According to DD-RSH-CAM, ZnSiS3 [R-3] has a calculated smallest direct gap of 3.134 eV. At the HSE06 level, Cs2TiTeO6 [Fm-3m] shows a calculated smallest direct gap of 2.271 eV and a median energy of the optical transitions of 8.229 eV. At the evGW@r2SCAN level, Al4PAs3 [Pmm2] ([001] axis strained uniaxially by -3%) shows a calculated smallest direct gap of 2.015 eV. At the M06-SX level, tetragonal hafnium oxide (at 7.5 GPa) shows a calculated smallest direct gap of 6.917 eV. Experiment gives HfO2 (phase not stated) at ambient pressure a smallest direct gap of 5.9 eV. At the HSE06+D3(BJ) level, VMoNbS6 [Cm] (+2% biaxial strain in the (001) plane, other dimensions held) (remark: doubtful) shows a calculated smallest direct gap of 0.321 eV. According to r²SCAN, ScAl2N3 [Imm2] has a calculated smallest direct gap of 3.006 eV. According to LC-ωPBE, Li2SrI4 [C2/m] has a calculated smallest direct gap of 9.909 eV, a shear modulus (Hill average) of 4.97 GPa, a Young's modulus (Hill average) of 12.96 GPa, a Poisson's ratio (Hill average) of 0.303, a longitudinal speed of sound in a polycrystal of 2.180 km/s and a transverse speed of sound in a polycrystal of 1.159 km/s. According to r²SCAN, ScAl2B2N5 [Imm2] has a calculated smallest direct gap of 2.523 eV. At the LDA level, K2CaH3F [Immm] (+1% biaxial strain in the (001) plane) shows a calculated smallest direct gap of 2.963 eV. According to HSE06, γ-cesium lead iodide has a calculated smallest direct gap of 3.304 eV. At the HSE03+SOC level, MoW2N6 [C222] (at 1.5 GPa) shows a calculated smallest direct gap of 1.429 eV. At the HSE06+D3 level, HfPtS4 [P-3m1] (+2% biaxial strain in the (0001) plane) shows a calculated smallest direct gap of 2.098 eV, an energy relative to the unstrained cell of 10.11 meV/atom and a mean in-plane stress, positive in tension of 3.936 GPa. At the r²SCAN level, tin dioxide [Pbca] shows a calculated smallest direct gap of 1.587 eV. Measurements on SnO2 (rutile, P42/mnm) find a band gap of 3.7 eV. At the GW (G0W0 from r2SCAN) level, CdZn3SeTe3 [Amm2] shows a calculated smallest direct gap of 1.922 eV. According to HSE06, GeSb2S4 [R-3m] has a calculated smallest direct gap of 0.782 eV. At the WC level, AlBN2 [P-4m2] ([100], [001] shear strain component = +2.25%) shows a calculated smallest direct gap of 2.950 eV.